DFT results

Sc2AgAl [Fm-3m, no. 225]
functional: r2SCAN
CIE 1976 lightness: 74
redness (a*): 1
CIE 1976 b* coordinate: 4
CIELAB chroma C*: 4

Ca4Pd2Au5 [P2/m]
functional: r2SCAN
CIE 1976 lightness: 77
redness (a*): 0.00
CIE 1976 b* coordinate: 4
CIELAB chroma C*: 4